Calculated properties

At the HSE06 level, P3 Rb2 in Fmmm shows a calculated bandgap energy of 1.37 eV.